Computed values

[r²SCAN] Nb5Ir4Pt (P4/mmm): formation energy = -0.6 eV/atom